First-principles data

According to HSE06+D3(BJ), TaMo2VS8 [Pmm2] (+1.5% shear, axes [010] and [100]) has a calculated band gap of 0.00 eV.
At the HSE06 level, In2YNaCl6 [R3] shows a calculated band gap of 4.69 eV.
According to HSE06, Ba2SF2 [P-3m1] (in the Sr2SF2 lattice) has a calculated band gap of 4.44 eV.
According to PBEsol, Ti2C [Pnnm] (on the lattice of Sc2C) has a calculated band gap of 0.00 eV.
At the HISS level, SnCdPb2Te4 [R3m] (-1% [0001] uniaxial strain) shows a calculated band gap of 0.67 eV.
At the r²SCAN level, SnRhMnTi [F-43m] shows a calculated band gap of 0.19 eV.
According to HSE06, Heusler SnFe2Ti (+5.4% shear, axes [001] and [110]) has a calculated band gap of 1.30 eV.
At the r²SCAN+D3(BJ)-ATM level, Au2KCs3P2 [Pm] shows a calculated band gap of 0.95 eV.
According to HSEsol, GaAl3SiO8 [Cm] has a calculated band gap of 5.97 eV.
At the sX-LDA level, AlGaNP [R3m] (at a pressure of 6 GPa) shows a calculated band gap of 0.00 eV.
At the HSE06 level, InRu2Y3 [P4/mmm] ((110) in-plane biaxial strain of +2%, no out-of-plane cell relaxation) shows a calculated band gap of 0.00 eV.
At the HSE06 level, PdNiPt8 [P4/m] (under biaxial strain of -0.8% in the (001) plane) shows a calculated band gap of 0.00 eV.
At the r²SCAN+rVV10 level, Mo3SnS2Se6 [P3m1] shows a calculated band gap of 0.00 eV.
At the LDA+U level, AuFeF6 [R-3] (under biaxial strain of +1.6% in the (10-10) plane) shows a calculated band gap of 0.22 eV.
According to r²SCANh, AlIn4P4As [Imm2] has a calculated band gap of 1.72 eV.
According to LDA, ordered Hg0.2Zn0.8Te [I-4m2] (at a pressure of 2 GPa) has a calculated band gap of 0.57 eV.